rhombohedral Ag5Zn3Al3 in R3m, rhombohedral by r2SCAN, from the Fermi surface → mean plasma frequency 6.12 eV
L21 CuAuZn2 by r2SCAN, from the Fermi surface → mean plasma frequency 9.37 eV
HfZr2Pd in P4mm by r2SCAN, from the Fermi surface → mean plasma frequency 3.86 eV
Ti6Al2O in P-3m1 by r2SCAN, from the Fermi surface → mean plasma frequency 1.49 eV
cubic SbI4 in P-43m, cubic by r2SCAN+rVV10, from the Fermi surface → mean plasma frequency 2.44 eV
cubic ordered Hg0.25Zn0.75 in Pm-3m, cubic by r2SCAN, from the Fermi surface → mean plasma frequency 11.08 eV
tetragonal CsHgZnF6 in P4_2/mmc, tetragonal by r2SCAN, from the Fermi surface → mean plasma frequency 2.60 eV
tetragonal VRu in P4/nmm, tetragonal by r2SCAN, from the Fermi surface → mean plasma frequency 5.37 eV
rhombohedral Al2SiC in R3m, rhombohedral by r2SCAN, from the Fermi surface → mean plasma frequency 6.30 eV
Ba3P in R-3m by r2SCAN+rVV10, from the Fermi surface → mean plasma frequency 0.49 eV
hexagonal TaGe2 in P6_222, hexagonal by r2SCAN, from the Fermi surface → mean plasma frequency 3.84 eV
monoclinic Ta7Nb11Te24 in P2/m, monoclinic by r2SCAN, from the Fermi surface → mean plasma frequency 1.85 eV
rock-salt InSe by r2SCAN, from the Fermi surface → mean plasma frequency 6.53 eV
tetragonal NaBa2Nb4O12 in P4/mmm, tetragonal by r2SCAN, from the Fermi surface → mean plasma frequency 2.88 eV
orthorhombic SnNb3O8 in Pmmm, orthorhombic by r2SCAN, from the Fermi surface → mean plasma frequency 3.67 eV
cubic Li3Cu12Si4 in I-43d, cubic by r2SCAN, from the Fermi surface → mean plasma frequency 3.78 eV
tetragonal Y5CN4 in I4/mmm, tetragonal by r2SCAN, from the Fermi surface → mean plasma frequency 2.57 eV
tetragonal TlBiSe2 in P4/mmm, tetragonal by r2SCAN+rVV10, from the Fermi surface → mean plasma frequency 3.72 eV
cubic NbMnCo2 in Fm-3m, cubic by r2SCAN, from the Fermi surface → mean plasma frequency 3.89 eV
monoclinic TiV5N3 in Cm, monoclinic by r2SCAN, from the Fermi surface → mean plasma frequency 3.37 eV
tetragonal Mo2As in P4/nmm, tetragonal by r2SCAN, from the Fermi surface → mean plasma frequency 2.46 eV
hexagonal SrY2Te3 in P6_3/mmc, hexagonal by r2SCAN, from the Fermi surface → mean plasma frequency 3.07 eV
PaAs in Fm-3m by r2SCAN, from the Fermi surface → mean plasma frequency 2.44 eV
cubic ScHf3C4 in Pm-3m, cubic by r2SCAN, from the Fermi surface → mean plasma frequency 5.04 eV